Compound  Symmetry  System  Theory  Work function φ [eV]
ScOs2Ga  Fm-3m  (331) face  r2SCAN  3.78
DyAlB4  Cmmm  (221) face  r2SCAN  3.98
W5Mo  P-3m1  (10-14) face  r2SCAN+rVV10  4.35
Mo3O6F2  P2/m  (10-1) face  r2SCAN  5.18
InSnBi  P63/mmc  (11-22) surface  r2SCAN+rVV10  4.23
FeCoNi2  P4/mmm  (102) face  r2SCAN  4.86
CaW4C4  I4/m  (100) face  PBEsol  3.43
MgZr2N3  Immm  (130) face  r2SCAN  2.12
NiPtS2  I4122  (116) surface, no spin  r2SCAN  5.31
Li2MgB3  P6_3/mmc  (11-20) face  r2SCAN+rVV10  3.77
AgGa3  Pm-3m  (210) face  r2SCAN  4.25
PbW4O12  Im-3m  (110) face  r2SCAN  4.82
cobalt digermanide (CoGe2)  Fm-3m  (110) face, spin-unpolarized  r2SCAN  4.78
TiFeIrAl  F-43m  (110) surface, no spin  r2SCAN  4.60
Ir3Ge2Te  P21/c  (100) surface  r2SCAN+rVV10  4.78
In5ON4  P-3m1  (0001) surface  r2SCAN  4.24
Bi4Sc2In6Ga4O21  Cm  (010) face  r2SCAN  3.86
Mg2RhSi2  C2/m  (31-1) face  r2SCAN  4.12
iron diantimonide (FeSb2)  Pnnm  (111) face, spin-unpolarized  PBEsol  4.46
Sc3TcC4  Immm  (112) face  r2SCAN  3.52
HfNb2Sn  P4_2/mmc  (201) face  PBEsol  4.02
Ta2Ni3Si Laves phase  -  (11-20) face  r2SCAN  4.63
Co3Ge4Si3  Im-3m  (211) face, spin-unpolarized  r2SCAN  4.64
V2Mo  P-3m1  (11-20) face  r2SCAN  4.66
Sc2ZnAl  Fm-3m  (110) surface  r2SCAN+rVV10  4.04
Re2IrAl2  I4/mmm  (105) face  r2SCAN  5.08
fluorite-type PtSn2  Fm-3m  (331) face  r2SCAN  4.42
YThB5  P21/c  (11-1) surface  r2SCAN  2.78
A15 Mo3Ge  Pm-3n  (310) surface  r2SCAN  4.35
Sc4Zr5  R-3m  (11-26) face  r2SCAN  3.16
ScMgRhSn  F-43m  (100) surface  PBEsol  3.46
LaAsO  P2_1/m  (111) face  r2SCAN  3.63